the gas-phase reaction Lu(NMe2)3 → LuH(NMe2)2 + MeN=CH2; ωB97M(2)//PBE0-D3(BJ) (remark: not checked against measurements; the saddle lies below the separated products); enthalpy of activation at 298 K (one step): 97.8 kJ mol⁻¹